Calculated properties

When a neutral S vacancy (site 6 of 6) in HfSnS3Te (Cm) (24-atom cell, from the pure elements) is calculated with PET-OMat-S (machine-learned potential) (remark: doubtful: it includes the strain energy of another functional's geometry), the ΔE_f is 3.73 eV.

We ran WC on YScAs (P4/nmm) and found that its N(E) within ~0.2 eV of E_F is 0.785 states/eV per atom.

When a (110) film of Cs₂TlVF₆ (approximately 13 Å thick, with Cl on the outermost F sites) is calculated with HSE06, the total magnetic moment per atom is 0.20 μ_B/atom.

We ran HSE06 on the (11-20) surface of LaIrSbO6 (P312) (5.3 Å film) and found that its valence band maximum below the vacuum level is 6.58 eV.

When the point defect P_O in BaB₂PbO₆ (R3̄) (substituted fraction x = 1/24) is calculated with HSE06, the a-axis lattice constant is 5.143 Å, the c lattice constant is 18.35 Å, the d_avg (doped site to nearest atom) is 1.926 Å and the ΔV/V (per-atom volumes) is 2.627 %.

When the point defect C_N (site 3 of 6) in Hf₂Zr₂N₃ (Cm) (substituted fraction x = 1/18) is calculated with MACE-MPA-0 (machine-learned potential), the substitution energy is 1.34 eV.

We ran LDA on the (110) facet of Ca₃Zn₂Si₄ (C2/m) (film thickness 7.7 Å) and found that its electron work function is 3.35 eV.

We ran r2SCAN+SOC on the point defect Mg_Al in Ta₃AlC₂ MAX phase (substituted fraction x = 1/8) (remark: doubtful: it includes the strain energy of another functional's geometry) and found that its substitution energy is 0.91 eV.